DFT results

formula  space group  system  method  remark  result
Pb-Bi compound Pb₃Bi₄  P4̄3m, cubic  pressure: 2 GPa  SCAN  -  calculated E_gap 0.00 eV
magnesium cadmium zinc selenide (MgCd₂ZnSe₄)  P4̄2m, tetragonal  -  PET-MAD-S 1.6 (machine-learned potential)  -  C44 27.21 GPa; Poisson's ratio νH in the Hill approximation 0.333; polycrystalline longitudinal sound velocity 3.941 km/s; polycrystalline transverse sound velocity 1.973 km/s; Debye temperature from elastic constants 220.9 K
Ti4IrRh3As4  P-43m  on the lattice of Hf4IrRh3As4  PBEsol  -  hole conductivity effective mass (directional harmonic mean) 0.502 m0; Hill shear modulus 51.92 GPa; polycrystalline Young's modulus (Hill) 134.8 GPa; C11 161.0 GPa; C12 86.38 GPa
Ta-Ni-Cd compound TaNi₆Cd  P4/mmm, tetragonal  (001) biaxial strain, ε = -1%  r2SCAN  -  N(E) within ~0.2 eV of EF 0.805 states/eV per atom; strain-induced change in total energy 2.069 meV per atom; average in-plane normal stress (+ tensile, − compressive) -2.515 GPa
Cd4 O8 Si1 Sn1  P2/m, monoclinic  -  MACE-MPA-0 (machine-learned potential)  -  lowest ω_opt(Γ) (< 0 if imaginary) -191.8 cm^-1
LaAlSe2  Cm  at 6 GPa  PBEsol  -  atomic volume 22.1 Å³/atom
AuCu3-type PuAl₃  -  -  SCAN+rVV10  not the ground state  magnetic moment 1.39 μB per atom
Ti-Co-Pt compound Ti₅Co₄Pt  P4/mmm, tetragonal  -  PBEsol  -  E_f -0.50 eV atom⁻¹